First-principles data

Formula, Case, Functional, Remark, "Activation energy for defect diffusion (charge +1, 100–400 °C) [eV]", "log10 of the frequency factor D_0 for diffusion in cm²/s, charge +1, 100–400 °C"
interstitial H in amorphous InGaZnO4 of low density (5.53 g/cm³), 168-atom sample no. 8, DD-PBE0 + transition-state theory with r2SCAN prefactors, "a learned potential made the glass; the activation energy is too high, to judge by measurements", 1.46, -0.8